Simulation summary

At the r2SCAN+rVV10 with HSE06 band edges level, Te on In's site in In2MoO4(TeO3)2 (P21/c) (site 4e at 0.18 0.74 0.13) (remark: further charges may be stable) shows a 300 K emission peak width (FWHM) for capture of a CBM electron by the +3 charge state of 0.62 eV.
At the DFT (r2SCAN) level, the (1 0 1) face of tetragonal NdPd₂O₄ (I4₁/a) (O-terminated, with NdO beneath and, on the other side, O-terminated, with O and 3 Pd beneath) shows an average surface energy of the two slab faces of 1.46 J m⁻² and an average of the principal surface stresses (mean of both faces, tension positive) of 0.3 N/m.
At the r2SCAN+rVV10 with HSE06 band edges level, a magnesium-for-yttrium substitution in orthorhombic yttrium sesquiselenide (Y₂Se₃) (Fddd) (16g site at (0.12, 0.12, 0.04)) (remark: further charges may be stable) shows a 300 K emission peak width (FWHM) for capture of a CBM electron by the 0 charge state of 0.47 eV.
According to DFT (r2SCAN), the (0001) face of rhombohedral V₅Ga₂C₃ (R3̄m) (V-terminated, with C beneath and, on the other side, Ga-terminated, with V, C and V beneath) has an average surface energy of the two slab faces of 2.50 J m⁻² and an average of the principal surface stresses (mean of both faces, tension positive) of 1.5 N/m.
At the DFT (r2SCAN) level, the (0 0 1) face of tetragonal Rh₂TiAl (I4/mmm) (terminated by 2 Rh, with TiAl beneath and, on the other side, TiAl-terminated, with 2 Rh beneath) shows an average surface energy of the two slab faces of 2.67 J m⁻² and an average of the principal surface stresses (mean of both faces, tension positive) of 1.6 N/m.
At the r2SCAN+U level, the (11-3) surface of Sr2La2Cr3MoO12 (C2/m) (ending in 4 O over O) shows a m_loc of the uppermost Cr sites of 2.25 μ_B and a m_loc of the uppermost Mo sites of 0.41 μ_B.
According to DD-RSH-CAM, titanium at an interstitial site in aluminum nitride (AlN) has an ε(+4/+3) − Ev of 1.13 eV, an Ec − ε(+4/+3) of 5.34 eV, an ε(+3/+2) − Ev of 2.75 eV, an Ec − ε(+3/+2) of 3.72 eV, an ε(+2/+1) − Ev of 4.63 eV and an Ec − ε(+2/+1) of 1.84 eV.
At the r2SCAN+U level, a random substitutional alloy of (FeₓRh₁₋ₓ)₂O₃ (x = 0.25) (R3̄c) shows an average Fe–O nearest-neighbor distance of 2.04 angstrom and an average Rh–O nearest-neighbor distance of 2.05 angstrom.
At the r2SCAN+rVV10 with HSE06 band edges level, an iron-for-strontium substitution in monoclinic Sr₆SeS₅ (C2/m) (8j position, fractional coordinates 0.25, 0.33, 0.75, at the defect's most favourable allowed chemical potentials) shows a formation energy E_f of the defect with charge +3 for a Fermi level at the top of the valence band of 0.38 eV, a formation energy E_f of the defect with charge +2 for a Fermi level at the top of the valence band of 0.36 eV, a formation energy E_f of the defect with charge +1 for a Fermi level at the top of the valence band of 0.25 eV, a formation energy E_f of the defect with charge 0 for a Fermi level at the top of the valence band of 1.47 eV and a formation energy E_f of the defect with charge -1 for a Fermi level at the top of the valence band of 4.24 eV.
At the r2SCAN with HSE06 band edges level, a strontium-for-silver substitution in cubic silver(I) oxide (chemical potential limit: equilibrium with host decomposition phases) (remark: further charges may be stable) shows a formation energy E_f of the defect with charge +1 for a Fermi level at the top of the valence band of 0.77 eV and a formation energy E_f of the defect with charge 0 for a Fermi level at the top of the valence band of 1.76 eV.
According to DFT (r2SCAN), monoclinic Sr₂SiS₄ (P2₁/m) has a dNN(Si–S) of 2.12 angstrom and a dNN(Sr–S) of 2.95 angstrom.
According to r2SCAN with HSE06 band edges, S vacancy in Tb2S3 (Pnma) (site 4c at 0.27 0.25 0.2, in the growth that favours it most) (remark: further charges may be stable; Its formation energy is below zero at every Fermi level, so either the crystal takes up this defect in bulk, or a competing phase that would limit it isn't listed) has a defect formation energy at mid-gap of -1.33 eV.